## KBa$_{3}$Ru$_{2}$O$_{9}$ (P6$_{3}$/mmc), neutral oxygen vacancy (6-fold site), periodic cell with 30 atoms
GGA-PBE results
remark: doubtful: the moment doesn't fit the electron count, so bands are partly filled on this k-mesh
calculated HOMO-LUMO gap: 0.000 eV

## α-Mg$_{3}$Sb$_{2}$, neutral magnesium vacancy (6-fold site), periodic cell with 30 atoms
GGA-PBE results
calculated HOMO-LUMO gap: 0.000 eV

## ordered MoSSe$_{0.5}$Te$_{0.5}$ (P3m1), aluminum dopant on a molybdenum site (site 4 of 4), on 1 of 12 sublattice sites
r2SCAN+rVV10 results
calculated HOMO-LUMO gap: 0.000 eV

## rhombohedral graphite (C) (R-3m), neutral C interstitial, 32-atom cell
rev-vdW-DF2 results
calculated HOMO-LUMO gap: 0.000 eV

## ordered W$_{0.5}$Mo$_{0.5}$Te$_{2}$ (P$\bar{3}$m1), phosphorus dopant on a tellurium site (site 2 of 4), x_P = 12.5%
r²SCAN results
calculated HOMO-LUMO gap: 0.000 eV

## monoclinic Ca₂AuN (P2₁/m, no. 11), O incorporated on the N sublattice, 1 in every 8 substituted
r²SCAN results
calculated HOMO-LUMO gap: 0.000 eV

## Ge3Si5 (R3m), C substituting for Ge (site 3 of 3), 1 in 12
GFN1-xTB (tight binding) results
calculated HOMO-LUMO gap: 0.000 eV

## ordered InP$_{0.5}$As$_{0.5}$ (Pmm2), neutral indium vacancy (site 6 of 6), periodic cell with 24 atoms
GGA-PBEsol results
calculated HOMO-LUMO gap: 0.000 eV

## Hf$_{2}$SnS$_{3}$Se$_{3}$, phosphorus dopant on a selenium site (site 3 of 3) in a sheet, on 1 of 9 sublattice sites
SCAN results
calculated HOMO-LUMO gap: 0.000 eV

## Ge$_{2}$Sb$_{2}$Te$_{5}$ (Cm), bismuth dopant on an antimony site (site 1 of 2), on 1 of 8 sublattice sites
rev-vdW-DF2 results
calculated HOMO-LUMO gap: 0.040 eV

## ordered In$_{0.5}$Ga$_{0.5}$P$_{0.5}$Sb$_{0.5}$ (P3m1)
HSE results
remark: doubtful: the step to a band edge, which was taken from another method's bands, may not hold here
calculated HOMO-LUMO gap: 0.000 eV

## CdZn2Te3 (P3m1), As substituting for Te (next to 1 Cd and 3 Zn), 8.33% As
PBE+D3(BJ) results
calculated HOMO-LUMO gap: 0.000 eV

## GeS (R3m), Sb substituting for S, under -3% of biaxial strain in the (0001) plane, 6.25% Sb
GGA-PBE results
calculated HOMO-LUMO gap: 0.000 eV
calculated widest gap in the density of states around E$_{F}$: 0.244 eV
measured: undoped GeS (orthorhombic): band gap 1.6 eV (indirect)

## In5AlN4As2 (Cm), Zn substituting for In (next to 4 N), 1 in 15
GGA-PBEsol results
calculated HOMO-LUMO gap: 0.000 eV

## ordered Ge$_{1.5}$Si$_{1.5}$N$_{4}$ (R3), carbon dopant on a nitrogen site (next to 3 Si), on 1 of 16 sublattice sites
GGA-PBEsol results
calculated HOMO-LUMO gap: 0.721 eV

## ordered Si$_{0.5}$Ge$_{0.5}$ (Cm), neutral silicon vacancy (site 2 of 6), periodic cell with 36 atoms
GFN1-xTB (tight binding) results
calculated HOMO-LUMO gap: 0.000 eV